Simulation summary

| Crystal | Space group | Functional | Largest static d for like polarisations [pm/V] | Powder-averaged static d [pm/V] |
|---|---|---|---|---|
| tetragonal tungsten bronze K2LaNb5O15 | No. 127 | the static χ⁽²⁾, static, by perturbation theory | 0.00 | 0.00 |
| alpha-ZnCl2 | - | r²SCAN, static, by perturbation theory | 2.00 | 1.47 |
| TlF | No. 57 | the static χ⁽²⁾, static, by perturbation theory | 0.00 | 0.00 |
| K4BaSi3O9 | Ama2 | r²SCAN, static, by perturbation theory | 0.61 | 0.26 |
| Sb5O7I | P-62c | r²SCAN, static, by perturbation theory | 1.12 | 0.77 |